Computed values

BrClHTl (Cm), (010) face, 12.5 Å thick layer by HSE06 (remark: doubtful: it includes the strain energy of another functional's geometry) => γ_surf 0.05 J/m^2
C2SeSnTi4 (P-6m2), (11-20) face, 6.4 Å thick layer by PBEsol => γ_surf 2.25 J/m^2
KLaSSe (R3m), (11-20) surface, 6.5 Å film by PET-MAD-S 1.6 (machine-learned potential) => γ_surf 0.78 J/m^2
Ba3NF3 (P21/m), (010) surface, 10.0 Å film by PBEsol => γ_surf 0.53 J/m^2
CsTe2Ti (C2/c), (001) face, 5.9 Å thick layer by HSE06 => γ_surf 0.43 J/m^2
AuTi4Zn (P4/mmm), (110) face, 6.4 Å thick layer by PET-OMat-S (machine-learned potential) => γ_surf 1.78 J/m^2
BaCl2O6 (Fdd2), (010) face, 13.3 Å thick layer by r2SCAN+rVV10 (remark: doubtful: it includes the strain energy of another functional's geometry) => γ_surf 0.32 J/m^2
CaPPt (Pmc2_1), (110) face, 7.7 Å thick layer by PET-OMat-S (machine-learned potential) => γ_surf 1.05 J/m^2
CoGe2Ti (P4/nmm), (100) face, 9.2 Å thick layer by PET-OMat-S (machine-learned potential) => γ_surf 1.62 J/m^2
CuPtSc (I4mm), (100) face, 5.0 Å thick layer by r²SCAN => γ_surf 1.92 J/m^2
In4S3Se3 (C2), (100) face, 4.9 Å thick layer by HSEsol (remark: doubtful: it includes the strain energy of another functional's geometry) => γ_surf 0.38 J/m^2
VPd5 (Cmmm), (100) surface, 7.7 Å film by r²SCAN => γ_surf 1.85 J/m^2
In2Ir (I4/mcm), (100) face, 12.8 Å thick layer by LDA (remark: doubtful: it includes the strain energy of another functional's geometry) => γ_surf 1.48 J/m^2
BaO2Zn (Pna2_1), (010) face, 3.7 Å thick layer by HSE06 => γ_surf 0.40 J/m^2
BaPtZn3 (I4mm), (100) face, 8.8 Å thick layer by PET-OMAD-S (machine-learned potential) (remark: doubtful: the cells may differ in a second way, such as a distortion that only some of them made, so their differences needn't come from the stated change) => γ_surf 0.59 J/m^2
AsAuTe (Pnma), (110) face, 8.5 Å thick layer by r²SCAN (remark: doubtful: it includes the strain energy of another functional's geometry) => γ_surf 0.30 J/m^2
SrNi2Si2N (I4/mmm), (100) surface, 5.7 Å film by PBEsol => γ_surf 1.58 J/m^2
Na4UO5 (I4/m), (001) surface, 4.6 Å film by r2SCAN+rVV10 => γ_surf 0.67 J/m^2
IrSiTa (Pnma), (110) face, 9.7 Å thick layer by HSE06 (remark: doubtful: it includes the strain energy of another functional's geometry) => γ_surf 3.10 J/m^2
CCrMoN (P3m1), (11-20) face, 4.2 Å thick layer by PET-OMat-S (machine-learned potential) => γ_surf 2.36 J/m^2
Au2Ni3Sn2 (R-3m), (0001) face, 13.5 Å thick layer by PBEsol => γ_surf 1.30 J/m^2
Ruddlesden-Popper Fe2O6Sr3, (101) face, 7.5 Å thick layer by SevenNet-0 (machine-learned potential) (remark: not the ground state) => γ_surf 0.71 J/m^2
Ta2W3 (P4/mmm), (001) face, 8.0 Å thick layer by r²SCAN => γ_surf 4.56 J/m^2
NbO5V (P4/nmm), (100) face, 13.5 Å thick layer by optPBE-vdW (remark: doubtful: it includes the strain energy of another functional's geometry) => γ_surf 0.73 J/m^2